B2GP-PLYP-D3(BJ)//ωB97X-D3(BJ) predicts that gaseous Zr(SiMe3)(OMe)3 (name: trimethoxo(trimethylsilyl)zirconium) (remark: not checked against measurements; the ion is at best metastable) has an anion vertical electron detachment energy (VEDE) of 0.72 eV.
RPBE//rev-vdW-DF2 predicts that the dissociation of adsorbed BH$_3$ into adsorbed BH$_2$ and H on Cl-precovered Ir(111) (7.8 Cl atoms per nm²) (1.03 nm² cell) (remark: not checked against measurements; the layer rearranges into a higher form than its reference, and a lower one may exist; an adsorbed state may be short-lived; the search may have missed a lower arrangement of the layer) has a reaction energy with each species adsorbed separately of 0.19 eV.